First-principles data

| Formula | Case | Functional | Remark | Binding energy Eb of the iridium 4f7/2 level with respect to the Fermi energy after calibration to one experimental line [eV] | Ir 4f7/2 core-level shift with respect to the substrate line [eV] |
|---|---|---|---|---|---|
| bare Ir(111) | surface Ir atom (bonded to 9 Ir, and to O of the adsorbate; 0.1 Å above the adsorbate-free surface's top heavy atom; one of 3 alike) beside intact adsorbed O3, coverage 0.98 per nm² | PBEsol ΔSCF on r²SCAN+rVV10 geometries | at best metastable, as a reacted form is lower | 60.83 | 0.02 |